Calculated properties

Task: estimate the scalar-relativistic r2SCAN result for the S–W pair (neutral atoms, isolated) (positive sign corresponds to δ+ on W, lowest electronic state obtained).
Answer: dipole moment at a separation of 1.2 Å -0.87 D, dipole moment at a separation of 1.3 Å -0.48 D, dipole moment at a separation of 1.4 Å 0.13 D, dipole moment at a separation of 1.5 Å 0.52 D, dipole moment at a separation of 1.6 Å 0.81 D and dipole moment at a separation of 1.8 Å 1.34 D